compound & symmetry & system & theory & remark & result \\
\hline
Hf$_{4}$TiMo & Amm2 & 2 GPa & optB88-vdW & - & near-Fermi-level density of states (DOS, window half-width ≈ 0.2 eV) 1.199 states/eV per atom \\
La2InO2 & I4/mmm & on the lattice of La2BiO2 & DFT-PBEsol & - & near-Fermi-level density of states (DOS, window half-width ≈ 0.2 eV) 0.980 states/eV per atom \\
Cd$_{2}$CoHgTe$_{4}$ & Pmm2 & - & hybrid DFT (HSE06) & - & theoretical band gap E$_{g}$ 1.43 eV \\
Ba$_{2}$SbAsO$_{6}$ & Cm & - & DFT (r2SCAN) & - & cell volume per atom 15.1 A^3/atom \\
Pb$_{2}$SSe & P4mm & - & r2SCAN+rVV10 & - & cell volume per atom 27.8 A^3/atom \\
CH$_{7}$N$_{3}$O$_{3}$ & P2$_{1}$/c & - & rVV10 & - & cell volume per atom 8.3 A^3/atom \\
Ni$_{2}$FeGaN & P4/mmm & - & DFT-PBEsol & - & near-Fermi-level density of states (DOS, window half-width ≈ 0.2 eV) 0.350 states/eV per atom; spin polarization ratio near the Fermi energy 1.73 %; VRH shear modulus G 90.18 GPa; VRH-averaged elastic modulus E 237.7 GPa; c$_{11}$ 381.6 GPa; c$_{12}$ 135.8 GPa \\
TaNb$_{2}$WSe$_{8}$ & P$\bar{6}$m2 & - & r2SCAN+rVV10 & - & enthalpy of formation -0.86 eV/atom \\
Zr2TiS2Se4 & P3m1 & - & MS-PBEl & doubtful: it includes the strain energy of another functional's geometry & enthalpy of formation -1.32 eV/atom \\
RbIrS$_{2}$ & P6$_{3}$/mmc & - & DFT-PBEsol & - & conduction-band effective mass 0.37 m0 \\
MoAg & R$\bar{3}$m & - & MACE-MPA-0 (machine-learned potential) & without LO-TO splitting & highest phonon wavenumber at q = 0 (without LO–TO splitting) 156 cm^-1 \\
MgHg$_{2}$Te$_{3}$ & Cmc2$_{1}$ & - & PET-MAD-S 1.6+D3(BJ) (machine-learned potential) & - & VRH shear modulus G 12.16 GPa; VRH-averaged elastic modulus E 33.14 GPa; Hill-averaged Poisson ratio 0.362; longitudinal wave speed c$_{L}$ in a polycrystal 2.940 km/s; polycrystalline shear wave velocity 1.366 km/s; Debye temperature from elastic constants 141.0 K \\